First-principles data

We ran DFT (PBEsol) on Nd2YSbO7 [C2221, no. 20] and found that its formation energy per atom is -2.91 eV/atom. We ran r²SCAN+rVV10 on Ta14S29 [P1, no. 1] and found that its maximum local moment m_max is 0.28 μB, its magnetization is 0.00 T, its magnitude of the spin polarisation P at the Fermi energy is 0.00 % and its energy of the lowest non-ferromagnetic order relative to the ferromagnetic state is -7 meV per magnetic atom. We ran r²SCAN+rVV10 on Li2Mg3Ti5O3N5F2 [P4/mmm, no. 123] and found that its magnetic moment per atom is 0.00 Bohr magnetons per atom. We ran DFT (r2SCAN) on interstitial H in GdAlO3 perovskite [Pnma] and found that its change in cell volume induced by one extra hydrogen atom is 5.5 Å^3 and its change in total magnetization of the cell upon insertion of one H atom is 0.05 μB.